Computed values

| crystal | case | functional | remark | binding energy (positive if bound) relative to 2 separate atoms of interstitial H 4.7 Å into the amorphous HfO2 (Fermi level at the VBM of amorphous InGaZn4O7) [eV] | binding energy (positive if bound) relative to 2 separate atoms of interstitial H 4.7 Å into the amorphous HfO2 (Fermi level at mid-gap of amorphous InGaZn4O7) [eV] | binding energy (positive if bound) relative to 2 separate atoms of interstitial H 4.7 Å into the amorphous HfO2 (Fermi level at the CBM of amorphous InGaZn4O7) [eV] |
|---|---|---|---|---|---|---|
| missing O atom with 2 H atoms added, near the boundary of amorphous HfO2 on amorphous InGaZn4O7 | 1.0 Å into the amorphous HfO2 from interface 1 | HSE06 hybrid DFT | one site in one model; the defect moves or rebonds away from this site; a lower structure may be missing; the passivant doesn't stay bonded at the defect; its depth differs with its charge; not checked against measurements | -1.62 | -1.62 | -1.62 |